Calculated properties

| formula | space group | system | theory | remark | result |
|---|---|---|---|---|---|
| WAl4 | Cm | - | MGGAC | - | density of states N(E) averaged over approximately EF ± 0.4 eV 0.270 states/eV per atom |
| rhombohedral AsP3 | #160 | - | r2SCAN+D3(BJ) | - | density of states N(E) averaged over approximately EF ± 0.4 eV 0.176 states/eV per atom |
| tetragonal Rh2AgCu3 | #123 | - | GGA-PBEsol | - | density of states N(E) averaged over approximately EF ± 0.4 eV 1.059 states/eV per atom; spin polarization ratio near the Fermi energy -8.20 %; highest spin magnetic moment among all atomic sites 0.333 μB |
| hexagonal Sr2NiCuAs2 | #187 | neutral carbon interstitial defect, supercell of 24 atoms | HSE | doubtful | density of states N(E) averaged over approximately EF ± 0.4 eV 0.202 states/eV per atom |
| monoclinic ZrTi2NiSi4 | #6 | vanadium-on-zirconium substitution, 1 of 4 replaced | r²SCAN | doubtful: the average over energy may be far from the value at the Fermi level itself, and can even change the other way | density of states N(E) averaged over approximately EF ± 0.4 eV 0.527 states/eV per atom |
| trigonal Zr3PdAl3Ge2 | #157 | silicon-on-germanium substitution, 1 of 6 replaced | r²SCAN | - | density of states N(E) averaged over approximately EF ± 0.4 eV 0.605 states/eV per atom |
| rhombohedral Fe7Ni | #166 | - | r²SCAN | - | density of states N(E) averaged over approximately EF ± 0.4 eV 0.572 states/eV per atom; spin polarization ratio near the Fermi energy -52.11 %; highest spin magnetic moment among all atomic sites 2.958 μB |
| FeGa5 | I4/mcm | Al substituting for Fe, 1 in 8 | GGA-PBEsol | - | density of states N(E) averaged over approximately EF ± 0.4 eV 0.566 states/eV per atom; spin polarization ratio near the Fermi energy -10.32 %; highest spin magnetic moment among all atomic sites 0.395 μB |